With ωB97X-D3(BJ), we obtain for the insertion CoCl2(g) + SiCl2(g) → Co(SiCl3)Cl(g) (remark: a ground state's spin is unsure) a Co–Cl distance in the product (broken bond) of 3.68 Å, a Mayer bond order between the formerly bonded Co and Cl atoms in the product of 0.03, a Co–Si internuclear separation for the product's new bond of 2.38 Å, a Co-Si Mayer BO (bond formed, product) of 0.93, a Si–Cl internuclear separation for the product's new bond of 2.05 Å and a Si-Cl Mayer BO (bond formed, product) of 1.18.